First-principles data

- tetragonal intermetallic Ti2RuIr in P4/mmm: r2SCAN meta-GGA interband contribution to ε2 at 0.5 eV 42, interband contribution to ε2 at 0.75 eV 27, interband contribution to ε2 at 1 eV 22, interband contribution to ε2 at 1.25 eV 19, interband contribution to ε2 at 1.5 eV 18, interband contribution to ε2 at 2 eV 27
- tetragonal intermetallic La2Ag3ZnAl4 in P-4m2: r2SCAN meta-GGA incompressibility 82 GPa
- ZrPdCuAl in P63mc: r2SCAN meta-GGA Cu–Al nearest-neighbor distance 2.56 Å, Pd–Al nearest-neighbor distance 2.56 Å, Zr–Cu nearest-neighbor distance 2.74 Å
- hexagonal Y4InN3 (yttrium indium nitride) in P6_3/mmc: r2SCAN meta-GGA average volume of yttrium atoms by Bader partitioning 14.5 Å³, average volume of indium atoms by Bader partitioning 35.7 Å³, average volume of nitrogen atoms by Bader partitioning 16.5 Å³
- rhombohedral B13N2 in R-3m: r2SCAN meta-GGA n(B 2p) per atom summed over filled states 1.8, occupied B 2p band centre relative to EF -6.75 eV, n(N 2p) per atom summed over filled states 3.3, occupied N 2p band centre relative to EF -9.59 eV
- KH2Cl3 in C2/c: r2SCAN meta-GGA H–Cl nearest-neighbor distance 1.37 Å, K–Cl nearest-neighbor distance 3.12 Å
- CaMg2Se3 in Immm: r2SCAN meta-GGA electron mass parallel to the a-axis 0.40 m₀, electron mass parallel to the b-axis 0.52 m₀, conduction-band effective mass along c 0.53 m₀
- monoclinic intermetallic SrMg11Ag in C2/m: r2SCAN meta-GGA (ρλ)_max (worst transport axis) 16.4 ×10⁻¹⁶ Ω m²
- trigonal InAlW2O8 (indium aluminum tungsten oxide) in P-3m1: r2SCAN+U pressure derivative of the band gap -271 meV/GPa, calculated volumetric deformation potential of the energy gap 9.08 eV, calculated direct-gap volume deformation potential aV 8.77 eV, bulk modulus (K) 33.5 GPa
- hexagonal intermetallic La6RhBi2 in P-62m: r2SCAN+rVV10 average volume per atom 31.9 Å3/atom
- CsBO2 in R-3c: r2SCAN meta-GGA shear modulus μ 8.2 GPa, E-modulus 22.3 GPa, Poisson ratio (ν) 0.36, density 3.86 g/cm^3, bulk modulus (K) 23.6 GPa, AU 0.73; vs experiment: CsBO2 (cubic): density 3.7 g/cm³ (approximate)
- monoclinic CsFeInF6 (cesium iron indium fluoride) in C2: r2SCAN+U effective mass of electrons 0.64 m₀
- orthorhombic intermetallic ScNiAl in Pnma: r2SCAN meta-GGA bare Drude plasma energy 3.58 eV, lowest of the three principal unscreened plasma energies 2.82 eV, energy of the lowest plasmon mode 15.13 eV, −ε1/ε2 at 633 nm 0.02, solar-weighted absorptance of an optically thick sample 40 %, luminous transmittance of a 10 nm thick film 21 %
- rhombohedral intermetallic Li3Mg5PbBi3 in R3m: HSE06 hybrid DFT calculated smallest valence-to-conduction band separation at the same k-point 0.65 eV, calculated band-gap energy (incl. SOC) 0.15 eV, calculated minimum direct band gap with spin-orbit coupling 0.15 eV
- Cd3MnSe4 in P-43m: r2SCAN+rVV10 average on-site plus induced spin moment μs per Mn 5 μ_B
- TiPdCu2 in Pmmn: r2SCAN meta-GGA Ti 3d partial density of states at the Fermi level per eV per Ti atom 1.21, Pd 4d partial density of states at the Fermi level per eV per Pd atom 0.16, Cu 3d partial density of states at the Fermi level per eV per Cu atom 0.14